Computed values

We ran ωB97M-V//ωB97X-D3(BJ) on gaseous ZnMe(SiCl3) (name: methyl(trichlorosilyl)zinc) and found that its weight of Zn-centered 4s orbitals in the relaxed anion's excess-electron orbital is 35 %, its weight of Si-centered 3p orbitals in the relaxed anion's excess-electron orbital is 11 %, its weight of Si-centered 3s orbitals in the relaxed anion's excess-electron orbital is 9 %, its weight of C-centered 2p orbitals in the relaxed anion's excess-electron orbital is 8 %, its weight of Cl-centered 3p orbitals in the relaxed anion's excess-electron orbital is 6 % and its contribution from outside the free atoms' occupied shells to the extra electron's orbital in the optimised anion is 26 %.